Simulation summary

r2SCAN+rVV10 run on amorphous Al0.51Ti0.49O1.75 (remark: a learned potential made the glass; this method failed its lab check; its conductivities tend to be low) finished: Allen-Feldman thermal conductivity at 100 K = 0.539 W/m·K, Allen-Feldman thermal conductivity at 150 K = 0.833 W/m·K, Allen-Feldman thermal conductivity at 200 K = 1.06 W/m·K, Allen-Feldman thermal conductivity at 250 K = 1.22 W/m·K, Allen-Feldman thermal conductivity at 400 K = 1.49 W/m·K, Allen-Feldman thermal conductivity at 500 K = 1.57 W/m·K
r2SCAN+rVV10 run on amorphous Nb0.66Ti0.21Ta0.13O2.4 (remark: a learned potential made the glass; this method failed its lab check; its conductivities tend to be low) finished: Allen–Feldman thermal conductivity κAF at 300 K = 0.778 W/m·K, thermal diffusivity D at T = 300 K = 0.360 mm²/s